1. cubic potassium(110)/indium monoselenide (0001) [P-6m2] interface: r²SCAN+rVV10 (remark: this method failed a lab check: work of separation) ideal work of separation 0.887 J m⁻²
2. β-Ga2O3/β-AlIn0.5Ga0.5O3 on β-AlIn0.5Ga0.5O3(001): a dielectric-dependent hybrid with spin–orbit coupling barrier height for electrons going from β-Ga2O3 to β-AlIn0.5Ga0.5O3 0.215 eV, calculated bandgap of β-Ga2O3 4.89 eV, calculated bandgap of β-AlIn0.5Ga0.5O3 5.13 eV
3. orthorhombic dysprosium chloride (001)/cubic zinc gallate (100) interface: r²SCAN+rVV10 shortest interatomic distance across the interface 2.15 Å, interface dipole 0.174 eV
4. tetragonal AlGaAs2(001) [zincblende (100)]/tetragonal copper cadmium tin sulfide (001) interface: r²SCAN+rVV10 ideal work of separation 1.20 J m⁻², shortest interatomic distance across the interface 2.34 Å, interface dipole 0.615 eV